{"compound": "MgZn3O4", "space_group": "P3m1, trigonal", "system": "under uniaxial strain of +2% in the [0001] direction", "method": "rigid-ion Morse (force field)", "V/N [Å³/atom]": 12}
{"compound": "Cu3AgBr4", "space_group": "P-43m, cubic", "system": "-2% equibiaxial strain in (001)", "method": "DFT (PBE)", "V/N [Å³/atom]": 25}
{"compound": "CdHgSSe", "space_group": "R3m, rhombohedral", "system": "under uniaxial strain of -0.5% in the [0001] direction", "method": "MACE-MPA-0 (machine-learned potential)", "V/N [Å³/atom]": 29}
{"compound": "ZnAl2CGe", "space_group": "P3m1, trigonal", "system": "pressure: 16 GPa", "method": "PET-OMAD-S (machine-learned potential)", "V/N [Å³/atom]": 13}